Calculated properties

Calculations on CuAgCdSiSe2Te2 (Aem2) with B1WC yield a theoretical band gap of 1.1 eV.

With SOGGA11, we obtain for CeYAg4In2 (P4/mmm) a near-EF spin polarization of 63.00 %.

Calculations on TiMnTe4 (P-3m1) (+3% biaxial strain in the (0001) plane) with vdW-DF-cx yield a mean density of states in a window of roughly ±0.2 eV centred on EF of 0.647 states/eV per atom, a near-EF spin polarization of 0.33 % and a largest on-site spin moment of 3.131 Bohr magnetons.

Calculations on ordered In0.875Ga0.125Te0.375Se0.625 (P3m1, trigonal) with rev-vdW-DF2 yield a volume of 32 Å3/atom.

With r²SCAN, we obtain for B2 AgSc (Pm-3m) (+1% biaxial strain in the (001) plane) (remark: without LO-TO splitting) a highest optical phonon frequency at Γ of 164 cm^-1.

With GGA-PBEsol, we obtain for CrCsTe2 (R3m, rhombohedral) (+0.5% (0001) biaxial strain) an electron effective mass m* of 0.33 m_0.

Calculations on TiTa2W5 (Pm) with r²SCAN yield a mean density of states in a window of roughly ±0.2 eV centred on EF of 0.805 states/eV per atom.

Calculations on O8PbSn3 (Pm, monoclinic) (+2% (001) biaxial strain) with CAM-B3LYP yield an optical absorption threshold at 10 per micron of 5.486 eV, a R at 589 nm of 10.09 %, an index of refraction at 589 nm of 1.931, a k at 589 nm of 0.000, an index of refraction at 193 nm of 2.269 and a k at 193 nm of 0.450.

With r²SCAN, we obtain for CoCuSrZn (R3m, rhombohedral) a mean density of states in a window of roughly ±0.2 eV centred on EF of 0.580 states/eV per atom, an avg. Fermi velocity vF of 4.440 10⁵ m/s, a near-EF spin polarization of -34.20 % and a largest on-site spin moment of 1.762 Bohr magnetons.

Calculations on AuPb (P6_3/mmc, hexagonal) with HSE (remark: without LO-TO splitting) yield a highest optical phonon frequency at Γ of 142 cm^-1.

Calculations on Ag2P4Sr3Zn2 (P-3m1, trigonal) with optPBE-vdW yield a formation enthalpy of -0.8 eV per atom.

With GGA-PBEsol, we obtain for As2BeSi (Amm2, orthorhombic) a Hill-averaged shear modulus GH of 51.14 GPa, a Young's modulus E in the Hill approximation of 126.1 GPa, a ν_VRH of 0.233, a longitudinal sound velocity vl (polycrystalline) of 5.970 km s⁻¹, a transverse sound velocity vt of the polycrystalline aggregate of 3.524 km s⁻¹ and a Debye temperature ΘD from the average sound velocity of 436.8 K.

With HSE, we obtain for Br6HfHg3Se2 (P2_1/c, monoclinic) (+1.12% shear, axes [100] and [010]) a theoretical band gap of 3.1 eV.

Calculations on copper cadmium germanium sulfide (C2, monoclinic) with SCAN0 (remark: doubtful: it includes the strain energy of another functional's geometry) yield an energy relative to the I-42m ordering of 17.80 meV atom⁻¹.

With Stillinger-Weber (force field), we obtain for Cd5Hg2S7 (R3m) a C44 of 32.86 GPa, a ν_VRH of 0.260, a longitudinal sound velocity vl (polycrystalline) of 4.434 km s⁻¹, a transverse sound velocity vt of the polycrystalline aggregate of 2.524 km s⁻¹ and a Debye temperature ΘD from the average sound velocity of 285.9 K.

Calculations on AgGeRh2 (Fm-3m, cubic) with GGA-PBEsol yield a theoretical band gap of 0.0 eV.

Calculations on Ba2Al2O5 (P4/mmm) with GGA-PBEsol yield an electron effective mass m* of 0.65 m_0.

Calculations on niobium diphosphide (C2/m, monoclinic) (+1% (001) biaxial strain) with GGA-PBEsol yield a volume of 16 Å3/atom.

With PET-OMat-S (machine-learned potential), we obtain for Ti3Co5Al2 (P4/mmm) (-1.2% biaxial strain in the (001) plane) a volume of 12 Å3/atom.

With GGA-PBEsol, we obtain for HfO9Pb3Ti2 (Pm, monoclinic) a formation enthalpy of -2.4 eV per atom.

Calculations on AgGaO4Zn2 (I-42m, tetragonal) with r²SCAN yield a formation enthalpy of -1.5 eV per atom.

With r²SCAN, we obtain for A7 elemental phosphorus (+1% uniaxial strain parallel to [1-100]) a mean density of states in a window of roughly ±0.2 eV centred on EF of 0.131 states/eV per atom.

Calculations on CuNiO2 (Pmmm, orthorhombic) with HSE yield a mean density of states in a window of roughly ±0.4 eV centred on EF of 0.200 states/eV per atom.

With HSE, we obtain for Fe2IrPt3Rh3 (Cm, monoclinic) (remark: not the ground state) a theoretical band gap of 0.0 eV.

Calculations on MoFe3 (P63/mmc) with GGA-PBEsol yield a formation enthalpy of 0.0 eV per atom.

With GGA-PBEsol, we obtain for Al2CrFe5 (I4/mmm, tetragonal) (+2.4% uniaxial strain parallel to [001]) a volume of 11 Å3/atom.

Calculations on O5Sr2Ti2 (P4/mmm, tetragonal) with HSE yield a theoretical band gap of 0.0 eV.

With GGA-PBEsol, we obtain for Tl2NaSbO4 (I-4) (remark: doubtful) a hole eff. mass (directional harmonic avg.) of 4.749 m_0.

With GGA-PBEsol, we obtain for As2P3TeY6 (C2/m, monoclinic) a K0 of 85 GPa.

With r²SCAN, we obtain for Ca2Cu2LaLuSe6 (Pm, monoclinic) a formation enthalpy of -1.7 eV per atom.

With r²SCAN+D3(BJ), we obtain for BrI (P6_3/mmc, hexagonal) a mean density of states in a window of roughly ±0.2 eV centred on EF of 1.140 states/eV per atom, an avg. Fermi velocity vF of 1.604 10⁵ m/s and a total energy with respect to the Cmcm structure of 452.5 meV atom⁻¹.

With HSE, we obtain for ordered MgS0.25Se0.75 (Amm2, orthorhombic) (+1.2% (001) biaxial strain) a theoretical lowest direct band-gap energy E_dir of 3.593 eV, a hole eff. mass (directional harmonic avg.) of 0.660 m_0, a total energy per atom referenced to zero strain of 1.062 meV atom⁻¹ and an avg. in-plane stress (+ = tension) of 0.558 GPa.